PBE+D3(BJ) run on FeVS2Se2 [P-6m2, hexagonal] finished: average volume per atom = 17 Å^3/atom
PET-OMat-S (machine-learned potential) run on KCrSSe [R3m] finished: Voigt–Reuss–Hill shear modulus = 30.45 GPa, E_VRH = 75.56 GPa, C11 = 99.36 GPa, C12 = 25.33 GPa, C13 = 26.33 GPa, C33 = 83.75 GPa
PET-OMat-S (machine-learned potential) run on ZrHf2N4 [Pm, monoclinic] finished: Voigt–Reuss–Hill shear modulus = 42.41 GPa, E_VRH = 114.5 GPa, ν_VRH = 0.350, polycrystalline longitudinal elastic wave velocity vl = 4.982 km/s, vt (polycrystal) = 2.391 km/s, ΘD (elastic) = 316.8 K
PBE+D3(BJ) run on ordered Ge2.5Si0.5N4 [F-43m, cubic], uniaxial strain ∥ [111]: +1.5% finished: theoretical minimum vertical band gap = 1.887 eV